First-principles data

Compound, Symmetry, experimental value, Method, Result
W2NiP3, C2/m, -, DFT (r2SCAN), formation energy -0.43 eV/atom
Ag2S (disilver sulfide), #90, "Ag2S (α, orthorhombic, P21/c): formation enthalpy -32.6 kJ/mol (298 K)", r2SCAN+D4, formation energy -0.10 eV/atom
Zr2Hg3Ge2Te2, I4/mmm, -, DFT (r2SCAN), shear modulus 26 GPa; Young's modulus 64 GPa
Ba4Nb4O11, #123, -, DFT (r2SCAN), formation energy -2.96 eV/atom